Simulation summary

Within r2SCAN with HSE06 band edges, an O-site vacancy (V<sub>O</sub>) in TmAcWO<sub>6</sub> (P312, no. 149) (at the chemical potential limit most favorable to the defect) (remark: further charges may be stable) is found to have a formation energy at the VBM for charge state +2 of -4.71 eV, a formation energy at the VBM for charge state +1 of -1.23 eV and a formation energy at the VBM for charge state 0 of 2.55 eV.
O on Sb's site in Cs3Al2Sb3 (P21/m) (site 2e at 0.68 0.25 0.27) was studied in HSE06, where its trap level E<sub>t</sub> − E<sub>v</sub> (1+/0) equals 1.21 eV and its trap depth E<sub>c</sub> − E<sub>t</sub> (1+/0) equals 0.05 eV.
Within r2SCAN, Sr<sub>2</sub>MgZn<sub>4</sub>Sn<sub>3</sub>(112) (P-4m2, no. 115) (ZnSn-terminated, with Sr<sub>2</sub>MgZn<sub>2</sub>Sn beneath) is found to have an E<sub>vac</sub> − E<sub>F</sub> of 3.8 eV.
Within HSE06, an O dopant on a P site (O<sub>P</sub>) in ordered Ga<sub>0.25</sub>Al<sub>0.75</sub>P (P-43m, no. 215) is found to have a zero-phonon transition energy for hole capture by the q = 0 defect of 1.69 eV, a d<sub>FC</sub> (hole capture, initial charge state 0) of 0.55 eV, an average phonon energy for hole capture in charge state 0 of 33 meV, a lower limit of the Huang-Rhys parameter for hole capture at q = 0 of 16.6, a classical barrier ΔE<sub>b</sub> for non-radiative hole capture in the 0 charge state of 0.59 eV and a PL peak position for radiative hole capture by the 0 charge state of 1.14 eV.
Within r2SCAN, a neutral Ge-site vacancy (V<sub>Ge</sub>) in YPtGe<sub>2</sub> (Immm, no. 71) (8l Wyckoff site, x = 0, y = 0.35, z = 0.2, germanium-rich) is found to have a defect formation enthalpy ΔH<sub>f</sub> of 1.0 eV.
Within r2SCAN, Ge on Al's site next to O on N's site in wurtzite AlN (P63mc) is found to have a trap level E<sub>t</sub> − E<sub>v</sub> (2+/0) of 2.47 eV and a trap level E<sub>t</sub> − E<sub>v</sub> (0/2-) of 4.78 eV.
ScAu<sub>2</sub>(001) (I4/mmm, no. 139) (Au-terminated, with Sc beneath) was studied in r2SCAN, where its E<sub>vac</sub> − E<sub>F</sub> equals 4.8 eV.
A hole trapped by its own lattice distortion in Ba<sub>2</sub>HfO<sub>4</sub> (I4/mmm, no. 139) was studied in r2SCAN, where its energy gain upon self-trapping equals 0.45 eV, its trap level above the valence band edge equals 1.42 eV, its lattice deformation energy equals 0.97 eV and its barrier height for site-to-site hopping equals 0.05 eV.
Within PBE0, the N–Zr complex (N<sub>O</sub>–Zr<sub>La</sub>) in hexagonal lanthanum sesquioxide is found to have a trap level E<sub>t</sub> − E<sub>v</sub> (3+/0) of 2.45 eV and a trap level E<sub>t</sub> − E<sub>v</sub> (0/2-) of 5.32 eV.
A neutral Mg-site vacancy (V<sub>Mg</sub>) in Ba<sub>3</sub>MgSi<sub>2</sub>O<sub>8</sub> (P-3, no. 147) (Wyckoff position 1b (0, 0, 0.5), in the Mg-rich limit) was studied in r2SCAN, where its ΔM<sub>tot</sub> equals 0.0 μ_B.
Within r2SCAN with HSE06 band edges, F on O's site in Bi12GeO20 (I23) (site 8c at 0.3 0.3 0.3) is found to have a trap level E<sub>t</sub> − E<sub>v</sub> (1+/1-) of 3.32 eV and a trap depth E<sub>c</sub> − E<sub>t</sub> (1+/1-) of 0.30 eV.
Within r2SCAN with HSE06 band edges, a Dy dopant on a Mg site (Dy<sub>Mg</sub>) in magnesium carbodiimide (MgCN<sub>2</sub>) (P6<sub>3</sub>/mmc, no. 194) (at the chemical potential limit most favorable to the defect) (remark: further charges may be stable) is found to have a formation energy at the VBM for charge state +1 of -1.20 eV, a formation energy at the VBM for charge state 0 of 2.63 eV and a formation energy at the VBM for charge state -1 of 6.43 eV.
DyAl<sub>3</sub>Cl<sub>12</sub>(10-10) (P3<sub>1</sub>12, no. 151) (terminated by 2 Cl, with 2 Cl (out of DyCl<sub>2</sub>), 2 Al, 2 Cl, 2 Cl, 2 Cl and Dy<sub>2</sub>Cl<sub>6</sub> beneath, from the bulk band edges) was studied in r2SCAN+rVV10 (remark: 4f levels left out), where its EA equals 4.0 eV.
Within r2SCAN with HSE06 band edges, a Tb dopant on a La site (Tb<sub>La</sub>) in La<sub>2</sub>Pd<sub>2</sub>O<sub>5</sub> (P4<sub>2</sub>/m, no. 84) (at the chemical potential limit most favorable to the defect) is found to have a defect formation energy at mid-gap of 0.20 eV.
A S-site vacancy (V<sub>S</sub>) in stannite copper cadmium tin sulphide (I-42m, no. 121) (at the chemical potential limit most favorable to the defect) was studied in r2SCAN with HSE06 band edges (remark: further charges may be stable), where its defect formation energy at mid-gap equals 0.90 eV.
Migration of the B interstitial in β-trisilicon tetranitride (q=+1) was studied in r2SCAN (remark: this method missed its lab check), where its ΔE<sub>m</sub> ([0 0 1] direction) equals 0.93 eV.